Computed values

SnAu5Ag4 (space group P4/mmm, #123) by r2SCAN meta-GGA => average interband contribution to Im(ε) in the 800–2500 nm range 42
ZnRu4Hf3 (space group P4/mmm, #123) by r2SCAN meta-GGA => average interband contribution to Im(ε) in the 800–2500 nm range 15
NiPtAl2 (space group P4/mmm) by r2SCAN meta-GGA => average interband contribution to Im(ε) in the 800–2500 nm range 10
Mg2AgAu9 (space group P4/mmm) by r2SCAN meta-GGA => average interband contribution to Im(ε) in the 800–2500 nm range 22
AlZn2Au4Cu (space group R-3m, #166) by r2SCAN meta-GGA => average interband contribution to Im(ε) in the 800–2500 nm range 17
Al2Au3NiHf2 (space group P3m1, #156) by r2SCAN meta-GGA => average interband contribution to Im(ε) in the 800–2500 nm range 24
Pd6La2P (space group R-3m, #166) by r2SCAN meta-GGA => average interband contribution to Im(ε) in the 800–2500 nm range 24
Ca3Ni2Zn2P4 (space group P-3m1) by r2SCAN meta-GGA => average interband contribution to Im(ε) in the 800–2500 nm range 6.8
Zn2Au8Sb (space group C2/m, #12) by r2SCAN meta-GGA => average interband contribution to Im(ε) in the 800–2500 nm range 60
AlInSr (space group C2/m, #12) by r2SCAN meta-GGA => average interband contribution to Im(ε) in the 800–2500 nm range 26
Mo6TmSe8 (space group R-3, #148) by r2SCAN meta-GGA => average interband contribution to Im(ε) in the 800–2500 nm range 3.8
MnCrVTi (space group P4mm, #99) by r2SCAN meta-GGA => average interband contribution to Im(ε) in the 800–2500 nm range 32
PuICl (space group P3m1, #156) by r2SCAN+rVV10 => average interband contribution to Im(ε) in the 800–2500 nm range 6.1
Sn2Mg3La2 (space group C2/m, #12) by r2SCAN meta-GGA => average interband contribution to Im(ε) in the 800–2500 nm range 25
PtY4SeS2 (space group P2/m, #10) by r2SCAN meta-GGA => average interband contribution to Im(ε) in the 800–2500 nm range 22
AlZn4Ag6 (space group Cmcm, #63) by r2SCAN meta-GGA => average interband contribution to Im(ε) in the 800–2500 nm range 29
Pt4La2Ge3P (space group P-4m2, #115) by r2SCAN meta-GGA => average interband contribution to Im(ε) in the 800–2500 nm range 27
Ni6CaSi4 (space group P-6m2, #187) by r2SCAN meta-GGA => average interband contribution to Im(ε) in the 800–2500 nm range 38
IrNbGe (space group Pnma, #62) by r2SCAN meta-GGA => average interband contribution to Im(ε) in the 800–2500 nm range 36
Zn3MnHf4 (space group P4/mmm, #123) by r2SCAN meta-GGA => average interband contribution to Im(ε) in the 800–2500 nm range 25
Ir3Ni (space group P4/mmm, #123) by r2SCAN meta-GGA => average interband contribution to Im(ε) in the 800–2500 nm range 82
Ga3Zn2Zr (space group Cmmm, #65) by r2SCAN meta-GGA => average interband contribution to Im(ε) in the 800–2500 nm range 33
SnNi2Ca (space group R-3m, #166) by r2SCAN meta-GGA => average interband contribution to Im(ε) in the 800–2500 nm range 7.1
PdRhCo2 (space group P4/mmm, #123) by r2SCAN meta-GGA => average interband contribution to Im(ε) in the 800–2500 nm range 49
GaRh2BaGe (space group I4mm, #107) by r2SCAN meta-GGA => average interband contribution to Im(ε) in the 800–2500 nm range 18
Mo5Ge3 (space group I4/mcm, #140) by r2SCAN meta-GGA => average interband contribution to Im(ε) in the 800–2500 nm range 60
AlInAu2Ag2Li2 (space group P-4m2, #115) by r2SCAN meta-GGA => average interband contribution to Im(ε) in the 800–2500 nm range 28
Ga3ZnCa2 (space group Fmmm, #69) by r2SCAN meta-GGA => average interband contribution to Im(ε) in the 800–2500 nm range 21
Al3Ho2Si2 (space group C2/m, #12) by r2SCAN meta-GGA => average interband contribution to Im(ε) in the 800–2500 nm range 32
InAuMg (space group F-43m, #216) by r2SCAN meta-GGA => average interband contribution to Im(ε) in the 800–2500 nm range 26
Pt2NiTe6 (space group C2/m, #12) by r2SCAN+rVV10 => average interband contribution to Im(ε) in the 800–2500 nm range 21
Zr2PTe2 (space group R-3m, #166) by r2SCAN+rVV10 => average interband contribution to Im(ε) in the 800–2500 nm range 10